formula	space group	system	theory	remark	result
amorphous InGaZnO4 with a low mass density of 5.24 g cm⁻³	-	hydroxyl's O at interstitial H (charge +1)	r²SCAN with a full core hole	such values missed their lab check; a learned potential made the glass; some sites aren't minima in HSE06; some sites include a lasting rearrangement of the glass	O K-edge XAS onset energy averaged over 36 sites (at a cross section of 0.25 Mb, broadened by 1 eV, aligned to the experimental ZnO peak) 533.50 eV; minimum O K-edge absorption onset over 36 sites (cross-section threshold 0.25 Mb, 1 eV broadening, calibrated to the measured ZnO peak) 532.68 eV; highest site-resolved O K-edge NEXAFS onset (36 sites, threshold of 0.25 Mb, spectra broadened by 1 eV and calibrated to the experimental peak of ZnO) 534.43 eV; standard deviation (1σ) of the O K-edge absorption onset over 36 sites 0.42 eV; O K-edge XANES onset at 0.25 Mb (mean of the 5 sites with 1 Ga and 1 Zn nearest neighbours, broadened by 1 eV, energy scale aligned to the measured ZnO peak) 533.85 eV; onset energy E_onset of the O K absorption edge at 0.25 Mb (average of the 4 sites with a first coordination shell of 2 In, 1 eV broadening, calibrated against the measured ZnO peak) 532.94 eV
initially bare Ge(100), with buckled dimers (p(2×2)), after adsorbing 1.6 I per nm²	-	removal of one surface atom as GeI(g), 1.28 nm² cell	r²SCAN+rVV10	not checked against measurements; an upper bound	ΔE_rem (minimum over sites found, any ligands supplied by the surface) 4.27 eV
zincblende gallium arsenide	F-43m, #216	Ga-on-As antisite defect (Ga_As), total magnetic moment 1 μB for q = -1 and 0 μB for q = -2	DD-r²SCAN	such values missed their lab check	reorganization energy in charge state -1, from the optimized geometry of charge state -2 0.18 eV; S_HR in charge state -1, from the geometry of charge state -2 11; 1D effective phonon energy ħΩ, charge -1, -1/-2 CCD 16 meV; reorganization energy in charge state -2, from the optimized geometry of charge state -1 0.24 eV; S_HR in charge state -2, from the geometry of charge state -1 12; 1D effective phonon energy ħΩ, charge -2, -1/-2 CCD 20 meV
N interstitial defect near the interface between SiO2 and the underlying Si3N4	-	1.1 Å inward from interface 2 in amorphous SiO2, bonded to 1 N + 1 Si at q = +1 and to 3 Si at q = -3	HISS	one site in one model; its depth differs with its charge; the same calculation in HSE06 missed its lab check	+1/-1 CTL referenced to the VBM of amorphous Si3N4 1.05 eV
NiSi2	Fm-3m	Hf on Si's site, rich limits set by the pure elements or spontaneous vacancies, ignoring other compounds	r2SCAN	not checked against measurements	solution energy of Hf under Ni-rich conditions, relative to bulk Hf -0.02 eV; solution energy of Hf under Si-rich conditions, relative to bulk Hf 0.15 eV
pristine rhodium (111) substrate	-	surface Rh atom (bonded to 9 Rh, and to 2 C of the adsorbate; 0.2 Å above the adsorbate-free surface's top heavy atom) beside reacted Cr(CO)6 (split into C4CrO4 (on Rh) and 2 × CO (on Rh)), coverage = 1.01/nm2	r²SCAN+rVV10	other products may be lower	length of the shortest rhodium–rhodium bond 2.68 Å; upper end of the Rh–Rh bond-length range 2.79 Å; shortest surface–adsorbate Rh–C distance 2.09 Å; d_max(Rh–C) to the adsorbate 2.54 Å
wz-GaN:Ca,Zr with 8.33% Ca and 8.33% Zr as percentages of all cation sites	-	(0001) film with ε_xx = ε_yy = +2% in the film plane, one Ga40Ca4Zr4N48 SQS supercell, all dipoles reversed together via the layered hexagonal structure	HSE06 on r²SCAN+rVV10 geometries	-	computed E_gap (at the transition state) 2.53 eV
cubic In2O3 (Ia-3) doped with 1.9×10²¹ cm⁻³ Bi (6.25% of the In sites)	-	neutral impurity under periodic boundary conditions, site surrounded by 6 O, site-symmetry group -3, cell held at the undoped r2SCAN lattice, without spin-orbit coupling	HSE06 on r²SCAN geometries	not checked against measurements; another form is close in energy, and other methods may prefer it	change in VBM energy due to doping, with the host atom cores as reference -0.058 eV; Bloch spectral weight of the VB edge 95 %; VBM weight on Bi 0.3 %
amorphous multicomponent oxide with In, Ga and Zn cations in a mole ratio of 1:2:1	-	Ga atom (bonded to 4 O at 1.82 to 1.89 Å) (the 2nd highest in coupling of 3 such), non-defective cell, melt-quench realization 6	HSE06 on r²SCAN geometries	such values missed their lab check; a learned potential made the glass	⁷¹Ga C_Q 14.5 MHz
H_Mo in Mo(100) (site depth 3.0 Å)	-	vacancy formation included, H at the side of the vacancy	BEEF-vdW on rescaled rev-vdW-DF2 geometries	the same calculation in rev-vdW-DF2 missed its lab check on pure metals	E_f(H_Mo) with μ_H = ½ E(H2, g) and μ_Mo from bulk Mo 2.45 eV; segregation energy relative to the equivalent site 4.6 Å below the surface (negative if this site is favored) -0.67 eV
product complex of the gas-phase abstraction Sc(acac)3 + OH → Sc(CH3C(O)CHC(CH2)O)(acac)2 + H2O	-	doublet; acac: acetylacetonate	PBE0-D3(BJ)//ωB97X-D3(BJ)	not checked against measurements	relative enthalpy at 298 K (vs. separated reactants) -129.5 kJ/mol
H elimination from adsorbed Pt(CH3)2(CO)2 to adsorbed Pt(CH2)(CH3)(CO)2 on Si-terminated PtSi(011) (lattice axes b < a < c) carrying 17.7 Pt/nm²	-	slab area 1.58 × 10⁻¹⁴ cm² per cell	harmonic transition-state theory on rev-vdW-DF2	this method missed its lab check on clean surfaces' barriers; the surface itself rearranges; only an estimate, as no saddle converged; may be too fast, as any rise to the separated fragments isn't counted	log10 γ at 300 °C, γ = reaction probability per gas-surface collision 0.0
bare tetragonal W2N(001), of the β-Mo2N type	-	etch step *NH + HCl(g) → Cl (on 2 W) + *NH-H (HCl splitting its H-Cl bond; once the site has reacted with 1 HCl), periodic surface cell, 1.46 nm² in area	r²SCAN+rVV10	not checked against measurements; a barrierless path may exist; a higher saddle may lie on the way; a lower path may exist; the product is barely a minimum; the reference surface relaxed to a lower form; the saddle covers only a later part of the step; the saddle covers only part of the step; the surface is metastable, as it has a lower form	E_b,rev 0.02 eV
amorphous multicomponent oxide with In, Ga and Zn cations in a mole ratio of 2:1:1	-	O atom (bonded to 2 In and 1 Ga; 3.70 Å from the defect) at interstitial H (charge -1; as H on metal; nearest metals In at 1.8 Å, In at 1.9 Å, Zn at 2.7 Å, Zn at 3.0 Å and In at 3.2 Å)	HSE06 on r²SCAN geometries	such values missed their lab check; a learned potential made the glass; usually not the lowest form at this charge	C_Q (e²qQ/h) of ¹⁷O 3.86 MHz
SiH2CH3 adsorbed on (112)-oriented, Si-terminated tetragonal MoSi2 after prior adsorption of 12.1 O atoms/nm²	-	slab area 1.24 × 10⁻¹⁴ cm² per cell	rev-vdW-DF2	this method missed its lab check on clean surfaces; the surface itself rearranges; the layer has a lower arrangement that the search missed; may include a further rebuilding of the surface	reaction energy to form it from the gases CH4, SiH4 and H2 -0.02 eV; change in adsorption energy relative to the clean surface (positive = weaker binding) 0.61 eV
Ge_Zr in a-ZrB2	-	average over sites	r2SCAN	a learned potential made the glass	q_Bader(Ge) -0.03 e; QTAIM atomic volume of Ge 16.6 Å³; atomic magnetic moment of Ge 0 μB; distance between Ge and the closest atom 2.19 Å
shorted metal-ferroelectric-metal structure of Pca2_1 Hf0.5Zr0.5O2(001) with Mo(110) as top and bottom electrodes	-	8 cation planes thick, ordered alloy, bcc Mo strained to fit the film, abrupt single-domain model, polarization counted from cubic fluorite, with Zr in place of all the outermost cations at its top interface, at the top electrode	LDA on r²SCAN+rVV10 geometries	the same calculation in r2SCAN+rVV10 missed its lab check; includes any change in the interface's bonding	electron barrier with polarization pointing away from the electrode minus that with it pointing toward the electrode -0.35 eV
La-substituted Pbca Hf0.75Zr0.25O2 (antipolar orthorhombic), La/(all cations) = 6.25%, compensating O vacancy site fraction = 1.56%	-	zero stress, one Hf23Zr7La2O63 special quasirandom structure (SQS)	HSE06 on r²SCAN+rVV10 geometries	not checked against measurements	computed E_gap (counting any defect levels) 5.19 eV
α-quartz SiO2	P3221	B on Si's site next to Ge on Si's site, net spin 1 μB at charge -2 and 0 μB at charge -3, in a metastable form at charge -2	r2SCAN	it has rearranged away from the named sites; one charge is never the lowest (negative U); the pair isn't bound at some charges; an unsure charge correction	configuration coordinate displacement ΔQ for the -2/-3 transition 2.68 amu^½ Å; maximum atomic displacement between charge states -2 and -3 0.27 Å
β-silicon nitride	-	Ti-C pair (Ti_Si–C_Si), total magnetic moment 0 μB for q = -2 and 1 μB for q = -3, metastable configuration at q = -2	HSE06	it has rearranged away from the named sites; such barriers missed their lab check, and real ones can be far lower	electron capture barrier E_b (classical, CCD, initial charge state q = -2) 0.12 eV; Marcus activation energy for electron capture by the defect in charge state -2 0.12 eV
wurtzite gallium nitride	P6_3mc, #186	Be-B pair (Be_Ga–B_Ga), charge 0, spin 1/2, about Cs symmetry, nucleus: Ga with 4 N at 1.94 to 1.98 Å, 4.02 Å from the atom with the most spin, mean of 2 alike	DD-PBE0 on HSE06 geometries	-	⁶⁹Ga quadrupolar coupling constant C_Q -8.59 MHz; ∫(ρ↑ − ρ↓) dV over the atom's Voronoi cell 0.005 electrons
pre-reactive complex for gas-phase ligand exchange between RhF6 and Ga(CH3)3 to form Rh(CH3)F5 and Ga(CH3)2F	-	quartet state	ωB97X-D3(BJ)	-	Ga-F bond distance (bond that forms during the reaction) 2.04 Å; Mayer bond order of the new Ga–F bond made by the reaction 0.33
N solute at the bcc W Σ7 (321)[-111] STGB	-	interstitial dopant, areal concentration 1.06×10¹⁸ m⁻²	r2SCAN	-	minimum N-W distance 2.03 Å; Bader partial charge on the N solute -1.53 e; change in grain boundary normal expansion with respect to the clean boundary 0.04 Å
wurtzite aluminum nitride	P6_3mc, #186	S-Li pair (S_N–Li_Al), charge +2, spin 3/2, about C3v symmetry, nucleus: Al with 3 N at 1.85 to 1.86 Å and 1 S at 2.27 Å, 3.21 Å from the atom with the most spin, mean of 3 alike	HSE06	the ground state is unsure	quadrupole coupling constant C_Q(²⁷Al) 13.3 MHz; EFG asymmetry (V_xx − V_yy)/V_zz 0.22; ∫(ρ↑ − ρ↓) dV over the atom's Voronoi cell 0.010 electrons; integrated p spin density inside the atomic PAW sphere 0.003 electrons; N_d↑ − N_d↓ in the atom's PAW sphere 0.001 electrons
clean TiN(100)	-	surface N atom (bonded to 5 Ti, and to Si of the adsorbate; 0.1 Å above the adsorbate-free surface's top heavy atom) beside the adsorbed product of the step SiCl3* → SiCl2* + Cl* (earlier: Si2Cl6 dissociates at its bond to SiCl3; SiCl3 = trichlorosilyl), coverage = 0.86/nm2	r²SCAN+rVV10	the program warned about the relaxation's electronic state; the product may have lower forms	shortest N–Ti bond length 2.18 Å; longest N-Ti bond distance 2.31 Å; N–Si(ads) bond length 1.82 Å
cyclo[C(CH3)CH2CH2CHCH]* splitting into MeCpH* and H* on (100)-oriented Ir	-	MeCpH: 1-methylcyclopentadiene	harmonic transition-state theory on r²SCAN+rVV10//rev-vdW-DF2	the same calculation in rev-vdW-DF2 missed its lab check on barriers	lg(k_fwd/s⁻¹) at 200 °C 13.0; lg(k_fwd/s⁻¹) at 300 °C 13.1; lg(k_fwd/s⁻¹) at 400 °C 13.1; log10 of the reverse rate coefficient in s⁻¹ per surface site at 300 °C, for unit coverages of the reacting species 3.8
amorphous Ga-Zn oxide (Ga:Zn = 5:1)	-	O atom (bonded to 3 Ga; 3.56 Å from the defect) at an O vacancy (charge +2; the missing O was bonded to 3 Ga; nearest metals Ga at 1.8 Å, Ga at 1.9 Å, Ga at 2.6 Å, Ga at 3.2 Å and Ga at 3.3 Å)	LAK on r²SCAN geometries	such values missed their lab check; a learned potential made the glass; includes a lasting rearrangement of the glass	C_Q (e²qQ/h) of ¹⁷O 5.45 MHz
intermetallic OsAl	Pm-3m, #221	vacancy-mediated Au diffusion, Al-site substitutional–vacancy pair, vacancy also on the Al site	RPBE on r²SCAN geometries	not checked against measurements; a lower, disordered structure isn't counted; an upper bound; activation energies built on it missed their lab check	barrier to long-range 3D migration 3.87 eV; highest transition-state energy among the impurity hops, referenced to the ground-state impurity–vacancy complex 0.96 eV
amorphous In-Ga oxide (In:Ga = 3:1)	-	In atom (bonded to 5 O and 1 H; to 6 O without the defect; 2.36 Å from the defect) (the higher in shift of 2 such) at an O vacancy holding two H (charge +2; as one H on metal and a hydroxyl; the missing O was bonded to 2 In and 2 Ga; nearest metals Ga at 1.8 Å, In at 2.4 Å, Ga at 2.4 Å, In at 2.4 Å and Ga at 3.4 Å)	r2SCAN	not checked against measurements; a learned potential made the glass; without the cell's charged background, about 0.2 eV higher per unit of positive charge; with the core hole its sign may differ	In 1s binding energy shift in the initial-state approximation, relative to the In mean in the pristine film 0.23 eV; initial-state indium 1s core-electron binding energy minus that of the same atom without the defect 0.31 eV
seventh transition state in the aqueous cleavage of the Si-N bond of Si(NH2)2(OH)-NHSiH3 (a cluster model of silicon nitride) by HF	-	6 further explicit waters, etchant at 1 mol/L, associative path; at this point: Si-N breaks	ωB97M-V/SMD//B3LYP-D4	-	Si–N(leaving group) Wiberg bond index 0.16; IAO partial charge of the central Si 1.83 e; IAO atomic charge on the departing N atom -0.99 e
amorphous multicomponent oxide with In, Ga and Zn cations in a mole ratio of 1:1:4	-	Zn atom (bonded to 4 O; 3.31 Å from the defect) at an O vacancy with one H 3.4 Å away (charge -1; as H on metal; the missing O was bonded to 1 Ga and 2 Zn; the metals nearest to the vacant site are Zn at 1.6 Å, Zn at 1.7 Å, Zn at 2.1 Å, Zn at 2.2 Å and Zn at 3.3 Å)	r2SCAN	not checked against measurements; a learned potential made the glass; it may ionize in a larger cell; metals trap two of the electrons, and in HSE06 such forms are almost never as stable as charge +1; includes a lasting rearrangement of the glass; without the cell's charged background, about 0.2 eV higher per unit of positive charge; with the core hole its sign may differ	Zn 1s binding energy shift in the initial-state approximation, relative to the Zn mean in the pristine film -0.01 eV; initial-state zinc 1s core-electron binding energy minus that of the same atom without the defect -0.22 eV
pristine monoclinic WO3(001) slab after adding 0.9 HCl per nm² as adsorbate	-	reaction HCl(g) → HCl(surface, split or whole), periodic surface cell, 1.08 nm² in area	RPBE//r²SCAN+rVV10	not checked against measurements	mean energy of reaction for building up this coverage from zero 0.26 eV